Calculated properties

According to DFT (PBEsol), the (001) surface of PdAu4Ag4 in I4/mmm, #139 (film thickness 4.0 Å) has a work function of 5.03 eV.
According to MGGAC, the (010) surface of LiMgInO3 in Imm2, #44 (film thickness 8.6 Å) has an ionization energy of 5.82 eV.
At the PBEsol+DMFT level, the point defect Sb_Fe in fcc Fe (site fraction 1/27) shows a largest lasting moment of a d shell in the paramagnet of 1.755 μB and a largest instantaneous moment of a d shell of 2.397 μB.
According to DFT (PBEsol), the point defect V_Sr^× (site 2 of 3) in ordered Sr0.75Ca0.25Ag in P4/mmm, #123 (32-atom host supercell) has a density of states within about 0.4 eV of the Fermi level of 0.652 states/eV per atom.
According to HSE06 hybrid DFT, the point defect Zn_Cd^× (site 1 of 2) in MgCd2Zn3S6 in Cm, #8 (36 atoms per supercell, pure elements as reference) (remark: doubtful: it includes the strain energy of another functional's geometry) has a defect formation energy of -0.46 eV.
At the r2SCAN meta-GGA level, AgPtCu10 in I4/mmm, #139 shows an energy of formation of 0.00 eV/atom.
At the r2SCAN meta-GGA level, a vanadium atom occupying a germanium lattice site in hexagonal GeO2 (site fraction 1/9) shows a substitution energy of -1.86 eV.
At the PET-OMAD-S (machine-learned potential) level, a freestanding sheet of ZrTiSe2Te2 in Pm, #6 (1 layer thick) (remark: doubtful: it includes the strain energy of another functional's geometry) shows an energy of formation of -0.98 eV/atom.
At the HSE06 hybrid DFT level, Hf2ZrNi in P4/mmm, #123 shows a density of states within about 0.4 eV of the Fermi level of 0.768 states/eV per atom.
According to r2SCAN meta-GGA, the point defect V_Ge^× in YCuMnGe2 in I-4m2, #119 (25-atom host supercell) has a mean outward shift of the defect site's first shell of neighbours of -0.214 Å and a largest shift of a host atom of 0.475 Å.
According to r2SCAN meta-GGA, a neutral Ge vacancy (site 2 of 3) in Sn2Si4C3Ge3 in Pm (24-atom cell) has a density of states within about 0.4 eV of the Fermi level of 0.181 states/eV per atom.
According to DFT (PBEsol), ordered Cd0.8Zn0.2Se in I-4, #82 has a hole mass (harmonic mean over directions) of 0.148 m_e.
At the HSE06 hybrid DFT level, the point defect V_Mn^× in Sc2Mn3Al in R-3m, #166 (24-atom host supercell) shows a density of states within about 0.4 eV of the Fermi level of 0.574 states/eV per atom.
According to DFT (PBEsol), a (100) film of CsCdAs (about 9 Å thick (on the ordered crystal's own axes), with P for the outermost As) has a mean distance to the nearest neighbour of 2.925 Å, a height between the outermost atoms of 7.475 Å and a distance from a replaced site to the nearest atom of the rest of the film of 2.549 Å.
At the r2SCAN+SOC level, the point defect V_Zn^× in RuZnSn4 in I4/mcm, #140 (24-atom host supercell) (remark: doubtful) shows a density of states within about 0.4 eV of the Fermi level of 0.233 states/eV per atom.
At the r2SCAN+SOC level, the point defect V_Y^× (next to 3 C) in Y6C2N in C2/m, #12 (36 atoms per supercell, pure elements as reference) (remark: doubtful: it includes the strain energy of another functional's geometry) shows a defect formation energy of 3.54 eV.